Simulation summary

[HSE06] orthorhombic C4H4N2O10V4Zn (No. 63): computed band gap = 1.6 eV